Simulation summary

- GaAl3AsPSb2 [Cm]: r²SCAN formation energy from the elements -0.40 eV/atom
- silver chloride [R3m], (11-20) facet, 6.3-Å-thick slab: r²SCAN ionization energy 6.78 eV; vs measured: AgCl (Fm-3m): ionisation energy = 6 eV (photoemission threshold)
- SnPtSe4 [C2/m], nanosheet, 1-layer slab: r2SCAN+rVV10 conduction band minimum below the vacuum level 4.75 eV
- BaNiO3 [P63mc], Sc substituting for Ba, 1 in 6: LDA+U cell spin magnetic moment 1.001 μ_B, highest spin moment of any atom 0.510 μ_B
- MgTaIrZn [F-43m], (110) facet, 4.4-Å-thick slab: HISS calculated Eg 0.00 eV
- K2VCl3F [Immm], (010) facet, 9.8-Å-thick slab: r²SCAN (remark: not the ground state) ionization energy 3.23 eV
- W4AlSe8 [F-43m], (001) facet, 5.1-Å-thick slab: r2SCAN+D3(BJ)+SOC workfunction 4.41 eV
- RbAgH2Br4 [I222], (010) facet, 12.1-Å-thick slab: TASK conduction band minimum below the vacuum level 1.27 eV
- BaSrIn4P4 [P2/m]: r²SCAN polycrystalline transverse sound velocity 2.696 km/s, θD from elastic constants 295.3 K
- Cd2Ga8Sb8TeS [Pm]: PET-OMAD-S (machine-learned potential) formation energy from the elements -0.19 eV/atom
- Ba2PdCuAl6 [R-3m], neutral Cu monovacancy, 40 atoms per supercell, pure elements as reference: r²SCAN E_form 1.86 eV
- Sc3RhGaAl2SnGe [Pm]: r²SCAN calculated Eg 0.00 eV
- Pd4Ni, thin film exposing the (001) face, slab thickness ca. 9 Å, Miller indices {100} referred to the underlying cubic lattice: r²SCAN calculated Eg 0.00 eV
- RuAl6Si2 [P-62m]: r2SCAN+SOC formation energy from the elements -0.17 eV/atom
- Fe2Co3Si3 [Amm2]: GGA-PBEsol D_calc 7.488 g cm⁻³, average distance from each atom to its closest neighbor 2.338 Å, lattice constant a 3.633 Å, b lattice parameter 7.270 Å, c-axis lattice parameter 6.260 Å, Fe–neighbour distance averaged over the 8 closest atoms 2.406 Å
- TaNb2W8 [C2/m], (001) facet, 13.7-Å-thick slab: HSE (remark: doubtful: it includes the strain energy of another functional's geometry) surface energy 3.85 J m⁻²